First-principles data

Calculations on PaPt [Cmcm] with r2SCAN meta-GGA yield a volume of 22.4 Å³/atom.
Calculations on CuAu-ordered InAlAs2 [P-4m2] with HSE06 hybrid DFT yield a volume of 25.5 Å³/atom.
With r2SCAN+rVV10, we obtain for Sn3GeSe4 [Pmc21, orthorhombic] (no spin) a volume of 26.4 Å³/atom.
Calculations on Na2MgSbBr [P4/nmm] with optB86b-vdW yield a volume of 27.8 Å³/atom.